DFT results

Nb$_{2}$Ta$_{3}$TiC$_{3}$ (P3m1) was studied in PET-OMat-S (machine-learned potential), where its lowest optical phonon frequency at Γ (imaginary shown as negative) equals 42.75 cm-1.
CdLi$_{2}$GeS$_{2}$Se$_{2}$ (C2) was studied in LDA, where its direction-averaged hole mass m$_{h}$ (harmonic mean) equals 0.540 mₑ.